Computed values

With HSE06+D3(BJ), we obtain for interstitial H near the interface of amorphous Al2O3 on monolayer MoS2 (0.3 Å into the monolayer MoS2 from interface 2, bonded to 1 O at charge +1, bonded to 1 S at charge -1) (remark: one site in one model; shallow levels aren't counted; includes a wider rearrangement of the stack; its depth differs with its charge) a stable charge state q for all Fermi levels in the gap of the MoS2 monolayer of 1 e. Calculations on an O dangling bond (backed by three Hf) with Cl in place of the O near the interface of amorphous HfO2 on monolayer MoS2 (depth in a-HfO2 = 1.5 Å, relative to interface 2) with r2SCAN+rVV10 (remark: one site in one model; shallow levels aren't counted) yield a stable charge state q for all Fermi levels in the gap of the MoS2 monolayer of 0.00 e.